{"compound": "VCoSe2", "space_group": "P-4m2", "method": "HSE", "calculated band gap [eV]": 0.0}
{"compound": "KBe2GaCl6", "space_group": "C2/c", "method": "r²SCAN+rVV10", "calculated band gap [eV]": 4.5}
{"compound": "ZrSe", "space_group": "P63/mmc", "method": "HSE", "calculated band gap [eV]": 0.0}
{"compound": "MnLaBaH6", "space_group": "F-43m", "method": "HSE", "calculated band gap [eV]": 1.7}
{"compound": "C14H22Cl4N2NiO10", "space_group": "P-1", "method": "HSE", "calculated band gap [eV]": 4.9}
{"compound": "C8H14N4O4", "space_group": "P-1", "method": "r²SCAN+rVV10", "calculated band gap [eV]": 3.2}
{"compound": "Nb8Sr7BaO24", "space_group": "Pm-3m", "method": "HSE", "calculated band gap [eV]": 0.0}
{"compound": "Sr4Bi2O9", "space_group": "P21/c", "method": "r²SCAN", "calculated band gap [eV]": 1.5}